DFT results

Calculations on the (100) surface of Cs2CuBrCl6 (I4/mmm) (11.2 Å film) with DFT-PBEsol yield a calculated minimum direct band gap of 0.503 eV.